DFT results

compound, functional, shortest bond from adsorbate Hf to surface N [Å], shortest bond from adsorbate Hf to surface Hf [Å], shortest bond from adsorbate C to surface Hf [Å], shortest bond from adsorbate Cl to surface Hf [Å], shortest bond from adsorbate H to surface Hf [Å], longest Hf-C bond length within the adsorbate [Å]
HfH(cyclo[CCHCHCHCH])Cl adsorbed on Hf/N-terminated HfN(100), rev-vdW-DF2, 2.18, 3.18, 2.30, 2.68, 2.02, 2.55